TiCl₄ in P2/c, #13 / optB88-vdW (remark: doubtful) / directionally averaged hole effective mass (harmonic mean): 1.911 m0
spinel Y2CdS4 in Fd-3m, +3% biaxial strain in the (001) plane / DFT (LDA) / directionally averaged hole effective mass (harmonic mean): 0.499 m0 / energy relative to the unstrained structure: 9.770 meV/atom / ⟨σ_∥⟩ (tension positive): 2.185 GPa
InAlO₃ in I4/mcm, #140 / vdW-DF-cx (remark: doubtful) / directionally averaged hole effective mass (harmonic mean): 2.387 m0
Sr₂HfTiO₆ in Amm2, #38 / DFT-r2SCAN (remark: doubtful) / directionally averaged hole effective mass (harmonic mean): 1.405 m0
rock-salt AgBr in Fm-3m, +0.5% biaxial strain in the (111) plane / DFT-PBEsol (remark: doubtful) / directionally averaged hole effective mass (harmonic mean): 0.498 m0; vs experiment: unstrained AgBr (Fm-3m): hole mass 1.71 m_e (single crystal, polaron mass; one of two values from band anisotropy, cyclotron resonance)
GaB5N3P3 in P-6m2, at 0.5 GPa / rev-vdW-DF2 / directionally averaged hole effective mass (harmonic mean): 0.191 m0
GeSi₂ in P3m1, #156, +2% strain along the [0001] axis, no transverse cell relaxation / DFT (LDA) / directionally averaged hole effective mass (harmonic mean): 0.178 m0 / energy relative to the unstrained structure: 4.723 meV/atom / uniaxial normal stress (compression negative): 3.685 GPa
WMo₃SSe₇, free-standing 2D crystal, biaxial strain ε_∥ = +1% / WC (remark: doubtful) / directionally averaged hole effective mass (harmonic mean): 0.530 m0
Sc2AlN3 in P-3m1 / DFT-PBE / directionally averaged hole effective mass (harmonic mean): 0.435 m0
Sc₂Ge₂Se₅ in P3̄m1, #164 / DFT-PBE / directionally averaged hole effective mass (harmonic mean): 0.600 m0
CdZn3Se2Te2 in Pm / r2SCAN+D4 (remark: doubtful) / directionally averaged hole effective mass (harmonic mean): 0.482 m0
CdBeSSe in R3m, #160 / PBE+rVV10L / directionally averaged hole effective mass (harmonic mean): 0.348 m0
Sn₃GeSi₂N₈ in Pm, #6, +1.5% (100) biaxial strain / DFT-PBEsol (remark: doubtful) / directionally averaged hole effective mass (harmonic mean): 1.702 m0
Pb2HfZrO6 in I4mm, +2% biaxial strain in the (110) plane / DFT-PBEsol (remark: doubtful) / directionally averaged hole effective mass (harmonic mean): 0.563 m0
SrCaTi₂O₆ in Cmcm, #63 / PBEsol+U (remark: doubtful) / directionally averaged hole effective mass (harmonic mean): 1.613 m0
ScAl₅WO₁₂ in P1, #1 / DFT-PBE (remark: doubtful) / directionally averaged hole effective mass (harmonic mean): 1.471 m0
La3YO6 in Pm, -1.5% biaxial strain in the (001) plane / SCAN (remark: doubtful) / directionally averaged hole effective mass (harmonic mean): 1.557 m0
Li₂GaAlO₄ in C222₁, #20, -1% (001) biaxial strain / DFT-PBE / directionally averaged hole effective mass (harmonic mean): 2.829 m0 / energy relative to the unstrained structure: 1.156 meV/atom / ⟨σ_∥⟩ (tension positive): -1.407 GPa
akimotoite (MgSiO3) in R-3, -3% biaxial strain in the (0001) plane, other dimensions held / DFT-PBE (remark: doubtful) / directionally averaged hole effective mass (harmonic mean): 2.770 m0
beta-quartz SiO₂ / rev-vdW-DF2 (remark: doubtful) / directionally averaged hole effective mass (harmonic mean): 2.779 m0
brownmillerite Sr2In2O5 in Ima2, +1.6% uniaxial strain along [100], other dimensions held / DFT-PBEsol (remark: doubtful) / directionally averaged hole effective mass (harmonic mean): 0.741 m0
K₂La₂SiC₃O₁₂ in Pm, #6, +0.75% (001) biaxial strain / DFT-PBEsol (remark: doubtful) / directionally averaged hole effective mass (harmonic mean): 2.463 m0
hexagonal PrH₃O₃ / DFT-r2SCAN (remark: doubtful) / directionally averaged hole effective mass (harmonic mean): 8.467 m0
Al₂S₃ in Cc, #9, -3% (001) biaxial strain / DFT-PBEsol / directionally averaged hole effective mass (harmonic mean): 1.311 m0 / energy relative to the unstrained structure: 9.938 meV/atom / ⟨σ_∥⟩ (tension positive): -2.699 GPa
W₃MoO₁₂ in P4, #75, -2.4% (100) biaxial strain / DFT-PBEsol (remark: doubtful) / directionally averaged hole effective mass (harmonic mean): 1.774 m0
HfZr₃Se₈ in Amm2, #38 / DFT-r2SCAN / directionally averaged hole effective mass (harmonic mean): 0.314 m0
MoSSe, free-standing 2D crystal, uniaxial ΔL/L_0 = -0.8% along the in-plane direction orthogonal to a shortest lattice vector / DFT (LDA) / directionally averaged hole effective mass (harmonic mean): 0.675 m0 / energy relative to the unstrained structure: 0.839 meV/atom / in-plane uniaxial stress (+ tensile, − compressive): -1.048 N/m
Ba₂AlTaO₆ in P4/mmm, #123, under +1.8% shear between [100] and [001] / DFT-PBEsol (remark: doubtful) / directionally averaged hole effective mass (harmonic mean): 1.332 m0
InGaN₂ in Cm, #8, +3% strain along the [001] axis, no transverse cell relaxation / DFT-PBEsol / directionally averaged hole effective mass (harmonic mean): 0.147 m0 / energy relative to the unstrained structure: 10.19 meV/atom / uniaxial normal stress (compression negative): 8.308 GPa
Ta₂O₅ in Pmmn, #59, uniaxial strain ε = -1.5% along [010] / DFT-PBE / directionally averaged hole effective mass (harmonic mean): 2.316 m0 / energy relative to the unstrained structure: 2.423 meV/atom / uniaxial normal stress (compression negative): -3.570 GPa
Ca₅As₃H in P6₃/mcm, #193, +2% (0001) biaxial strain / DFT-PBEsol / directionally averaged hole effective mass (harmonic mean): 0.192 m0 / energy relative to the unstrained structure: 7.518 meV/atom / ⟨σ_∥⟩ (tension positive): 2.703 GPa
zinc-blende GaN in F-43m / DFT-r2SCAN / directionally averaged hole effective mass (harmonic mean): 0.380 m0; vs experiment: GaN (P63mc): hole mass 0.6 m_e (density-of-states)